Computed values

trigonal Ga₂NAs (No. 156) was studied in PET-OMAD-S (machine-learned potential), where its mean atomic volume equals 16.6 A^3/atom.
trigonal CoPt₂Ni (No. 156) (-1.5% biaxial strain in the (0001) plane) was studied in PET-OMat-S (machine-learned potential), where its mean atomic volume equals 13.4 A^3/atom.
Within MACE-MPA-0 (machine-learned potential), Sc3In2N5 (C2/m) (+1% uniaxial strain along [001]) is found to have a mean atomic volume of 12.1 A^3/atom.
Within DFT (PBEsol), trigonal TaMoN₂ (No. 164) (+1.6% biaxial strain in the (10-10) plane) is found to have a mean atomic volume of 10.4 A^3/atom.
monoclinic NiAsSe₃ (No. 12) (-2.4% biaxial strain in the (001) plane) was studied in rev-vdW-DF2, where its mean atomic volume equals 20.8 A^3/atom.
PbCaH4 (Pmn21) was studied in DFT (PBEsol), where its mean atomic volume equals 12.4 A^3/atom.
monoclinic GaAl₃AsSb₃ (No. 8) (-1% biaxial strain in the (100) plane) was studied in DFT-LDA, where its mean atomic volume equals 26.7 A^3/atom.
tetragonal Ga₄NPAs₂ (No. 82) (+2% biaxial strain in the (001) plane) was studied in GFN1-xTB (tight binding), where its mean atomic volume equals 20.7 A^3/atom.
Within GFN1-xTB (tight binding), tetragonal Ge₂Si (No. 139) is found to have a mean atomic volume of 21.1 A^3/atom.
Within SevenNet-l3i5 (machine-learned potential), orthorhombic Ca₂TiSnO₆ (No. 25) is found to have a mean atomic volume of 13.0 A^3/atom.
trigonal LaAgOSe (No. 156) was studied in DFT (PBEsol), where its mean atomic volume equals 22.8 A^3/atom.
trigonal CdMn₃Se₄ (No. 156) (+2.4% biaxial strain in the (0001) plane) was studied in MACE-MPA-0 (machine-learned potential), where its mean atomic volume equals 28.1 A^3/atom.
Within rev-vdW-DF2, trigonal SnGeO₄ (No. 164) is found to have a mean atomic volume of 12.5 A^3/atom.
Within PET-OMAD-S (machine-learned potential), orthorhombic CsLuSn₂O₆ (No. 38) (at 1.5 GPa) is found to have a mean atomic volume of 13.8 A^3/atom.
Within PET-OMat-S (machine-learned potential), Ni4InGaZn2 (Pmmm) is found to have a mean atomic volume of 13.0 A^3/atom.
Within DFT (PBEsol), Pb2SbCl (P3m1) is found to have a mean atomic volume of 37.0 A^3/atom.